Calculated properties

Formula; Space group; Case; Theory; Remark; Result; observed
ZnMn4Hf; F-43m; -; PBEsol; -; formation energy from the elements -0.10 eV atom⁻¹; -
chalcopyrite SnZnAs2; -; -; PBEsol+D3(BJ); doubtful: it includes the strain energy of another functional's geometry; formation energy from the elements -0.09 eV atom⁻¹; formation enthalpy = -58.6 kJ/mol
Li2RbTlTeSe; Pm; 4 + 4 superlattice; PBEsol; -; formation energy from the elements -0.91 eV atom⁻¹; -
Ni2Co2VTaSi6; Pm; 1 + 1 superlattice; SevenNet-l3i5 (machine-learned potential); -; average volume per atom 13.7 Å³/atom; -
TiHfSe3; P21/m; -; PBEsol; -; formation energy from the elements -1.26 eV atom⁻¹; -
NiSiGe; P4/mmm; 2 + 2 superlattice; r²SCAN; -; Debye temperature from elastic constants 363.4 K; -
SrAt2; P-3m1; -; r2SCAN+rVV10; doubtful: it includes the strain energy of another functional's geometry; formation energy from the elements -1.93 eV atom⁻¹; -
Nb2InScO8; P21; 2 + 2 superlattice; mTASK; doubtful; CBM effective mass 1.92 m0; -
HfPdNiAl; F-43m; -; r²SCAN; -; density of states within about 0.4 eV of the Fermi energy 0.581 states/eV per atom; -
InCuYTbC; Pmmm; 1 + 1 superlattice; SevenNet-0 (machine-learned potential); -; formation energy from the elements -0.28 eV atom⁻¹; -
Pd3Co; P63/mmc; -; PBEsol; -; net spin moment 0.78 μB per atom; Pd3Co (phase not stated): saturation moment per atom = 0.84 μB
InN; P42/mnm; -; HSE06; -; "energy at which optical absorption first reaches 10 per micrometre 2.702 eV; R(589 nm) 16.90 %; optical constant n at 589 nm 2.358; k (589 nm) 0.274; optical constant n at 193 nm 2.096; k (193 nm) 1.111"; InN (wurtzite, P63mc): refractive index = 2.8 (at 400 nm)